DFT results

Task: estimate the r2SCAN on HSE06 geometries result for the (Mg_Al + Hᵢ) complex in alpha-Al₂O₃ (charge +1, spin 1/2, about C1 symmetry, nucleus: Mg with 6 O at 1.89 to 2.22 Å, part of the defect, 3.34 Å from the atom with the most spin) (remark: this charge is never the stable one).
Answer: quadrupole coupling eQVzz/h of ²⁵Mg 14.2 MHz and net spin on the atom (in its Voronoi cell) 0.000 electrons

Task: estimate the r2SCAN on HSE06 geometries result for the (Mg_Ga + V_Ga) complex in wurtzite GaN (charge -1, spin 3/2, about C1 symmetry, nucleus: Mg with 4 N at 2.01 to 2.06 Å, part of the defect, 2.01 Å from the atom with the most spin).
Answer: quadrupole coupling eQVzz/h of ²⁵Mg 4.69 MHz and net spin on the atom (in its Voronoi cell) 0.001 electrons

Q: What does PBEsol on HSE06 geometries give for the V_Mg defect in MgO (space group Fm-3m) (charge +2, spin 2, about D4h symmetry, nucleus: Mg with 6 O at 2.06 to 2.13 Å, 2.13 Å from the atom with the most spin, mean of 4 alike) (remark: HSE06, which gave the structure, may spread the hole too far; not a gapped ground state in this method)?
A: The quadrupole coupling eQVzz/h of ²⁵Mg is -1.07 MHz and the net spin on the atom (in its Voronoi cell) is -0.005 electrons.

Task: estimate the DD-PBE0 on HSE06 geometries result for the (Mg_Si + O_N) complex in β-Si₃N₄ (space group P6₃/m) (charge +1, spin 1, on the N site with 3 Si at a mean 1.74 Å, about C1 symmetry, nucleus: Mg with 3 N at 1.90 to 2.01 Å and 1 O at 1.94 Å, part of the defect, 1.97 Å from the atom with the most spin).
Answer: quadrupole coupling eQVzz/h of ²⁵Mg -10.5 MHz and net spin on the atom (in its Voronoi cell) -0.001 electrons

Q: What does DD-PBE0 on HSE06 geometries give for Mg on Ga's site next to interstitial H in beta-Ga2O3 (space group C2/m) (charge +1, spin 1/2, on the Ga site with 6 O at a mean 2.00 Å, about C1 symmetry, nucleus: Mg with 6 O at 1.97 to 2.18 Å, part of the defect, 2.13 Å from the atom with the most spin)?
A: The quadrupole coupling eQVzz/h of ²⁵Mg is -10.1 MHz and the net spin on the atom (in its Voronoi cell) is -0.004 electrons.

Task: estimate the DD-PBE0 on HSE06 geometries result for the (B_Si + Mg_Si) complex in α-quartz SiO₂ (charge 0, spin 1/2, about C1 symmetry, nucleus: Mg with 4 O at 1.82 to 2.25 Å, part of the defect, 2.12 Å from the atom with the most spin).
Answer: quadrupole coupling eQVzz/h of ²⁵Mg -25.3 MHz and net spin on the atom (in its Voronoi cell) -0.003 electrons

Q: What does r2SCAN on HSE06 geometries give for Mg on Si's site in diamond cubic Si (space group Fd-3m) (charge -1, spin 1/2, about C3v symmetry, nucleus: Mg with 4 Si at 2.49 to 2.66 Å, part of the defect, 2.66 Å from the atom with the most spin)?
A: The quadrupole coupling eQVzz/h of ²⁵Mg is 13.3 MHz and the net spin on the atom (in its Voronoi cell) is 0.105 electrons.

Q: What does DD-PBE0 on HSE06 geometries give for the Mg_Ti defect in rutile TiO₂ (charge -1, spin 1/2, about Cs symmetry, nucleus: Mg with 6 O at 2.03 to 2.08 Å, part of the defect, 2.08 Å from the atom with the most spin) (remark: this charge is never the stable one)?
A: The quadrupole coupling eQVzz/h of ²⁵Mg is 2.50 MHz and the net spin on the atom (in its Voronoi cell) is -0.003 electrons.